Calculated properties

Task: estimate the ωB97X result for triclinic BaAg₂SnSe₃Te (P1, triclinic).
Answer: onset energy of strong light absorption (abs. coeff. 10/μm) 6.439 eV, reflectivity R(λ = 589 nm) 13.03 %, refractive index at 589 nm 2.130, extinction coefficient at 589 nm 0.000, refractive index at 193 nm 2.932 and extinction coefficient at 193 nm 0.141